Calculated properties

Q: What does r2SCAN+D3(BJ)-ATM give for V2CSb (P63/mmc, No. 194) ((0001) in-plane biaxial strain of +4.5%)?
A: The volume is 14.1 Å3/atom.

Q: What does GGA-PBEsol give for titanium molybdenum nitride (TiMoN2) (P-3m1, No. 164)?
A: The volume is 9.6 Å3/atom.

Q: What does HISS give for UPtSn intermetallic (P-62m, No. 189) (+0.5% strain applied along the [1-100] axis)?
A: The total magnetic moment per atom is 1.04 Bohr magnetons per atom.

Q: What does r2SCAN+rVV10 give for Sb2STe2 (P2/m, No. 10) (+2% strain applied along the [010] axis)?
A: The volume is 30.4 Å3/atom.

Task: estimate the EAM (force field) result for PtCo3Ni (R3m) (-1.5% uniaxial strain along [010]).
Answer: volume 11.8 Å3/atom

Task: estimate the MS-B86bl result for Ti2PtAl3 intermetallic (P63/mmc, No. 194) ((0001) in-plane biaxial strain of +3%) (remark: doubtful).
Answer: volume 16.5 Å3/atom

Q: What does DFT-LDA give for a sheet of Pb2SSe (under an in-plane biaxial strain of +1.6%) (remark: doubtful)?
A: The ionization potential is 4.65 eV.

Task: estimate the SCAN result for Nb2MoO8 (Cmm2) (+3% biaxial strain in the (001) plane, other dimensions held).
Answer: effective mass of electrons 2.54 m_e